First-principles data

- Si dangling bond (backed by three O) with added NH2 near the interface of SiO2 on the polar faces of 4H-SiC, 4.6 Å into a-SiO₂ from interface 1, SiO₂/4H-SiC(0001) (Si face): r²SCAN (remark: one site in one model; this method missed its lab check) N-H bond length (charge state 0) 1.006 Å, harmonic N-H stretch wavenumber (charge state 0) 3633 cm-1, anharmonic N-H stretch wavenumber (charge state 0) 3494 cm-1, harmonic N-D stretch wavenumber (charge state 0) 2654 cm-1, anharmonic N-D stretch wavenumber (charge state 0) 2580 cm-1
- NiSi2 in Fm-3m, Ti on Si's site: RPBE + defect scattering theory (remark: not checked against measurements; the real crystal may never be dilute in its defects) residual resistivity in the dilute limit 15.3 μΩ cm per at.%
- a-In–Ga–Zn–O with cation ratio In:Ga:Zn = 2:3:1, Ga atom (bonded to 4 O; to 5 O without the defect; 2.26 Å from the defect) at an O vacancy (charge +2; the missing O was bonded to 1 In and 2 Ga; nearest metals In at 2.2 Å, Ga at 2.2 Å, Ga at 2.3 Å, In at 3.4 Å and Zn at 3.4 Å): r²SCAN (remark: not checked against measurements; a learned potential made the glass; without the cell's charged background, about 0.2 eV higher per unit of positive charge; with the core hole its sign may differ) initial-state Ga 1s binding-energy shift (relative to its element's mean in the defect-free film) -0.18 eV, initial-state Ga 1s binding-energy shift (relative to the same atom without the defect) 0.33 eV
- wurtzite GaN with Zn on 6.25% of the cation sites and compensating vacancies on 2.08% of the N sites, zero stress, single Ga₄₅Zn₃N₄₇ SQS, homogeneous polarization switching via the nonpolar h-BN-like phase: r²SCAN spontaneous polarization (half the charge switched along c) 130.1 μC/cm²
- •Si≡N3 defect near the interface of Si₃N₄ on polar-face Al₀.₂₅Ga₀.₇₅N, 5.1 Å into the amorphous Si3N4 from interface 2, the N face, (000-1), of Al0.25Ga0.75N against Si3N4, total charge 0, reaction: Si• + H2 → Si-H + H: r²SCAN + harmonic transition-state theory (remark: one path at one site in one model; only H's modes are counted; no tunnelling; not checked against measurements) kinetic isotope effect on the forward rate, hydrogen over deuterium (at 125 °C) 4.5, kinetic isotope effect on the forward rate, hydrogen over deuterium (at 400 °C) 2.8, kinetic isotope effect on the reverse rate, hydrogen over deuterium (at 125 °C) 1.9, kinetic isotope effect on the reverse rate, hydrogen over deuterium (at 400 °C) 1.6
- gaseous HC3N, name: cyanoacetylene: r²SCAN-D4//ωB97X-D3(BJ) (remark: not checked against measurements) anion vertical detachment energy 1.36 eV
- gas-phase ion-pair formation e⁻ + AlBr3(OMe2) → AlBr3⁻ + Me2O⁺ + e⁻: ωB97M-V//ωB97X-D3(BJ) (remark: not checked against measurements) thermochemical threshold energy at 0 K 9.65 eV
- second intermediate in the aqueous cleavage of the Si-N bond of Si(OH)3-NH2 (a cluster model of silicon nitride) by F⁻, 2 further explicit waters, etchant at 1 mol/L, associative path; at this point: adduct: B3LYP-D4/C-PCM Si-N distance (bond to the leaving group) 1.971 Å, Si-F distance (new bond) 1.723 Å, angle between the new bond and the bond to the leaving group 174 degrees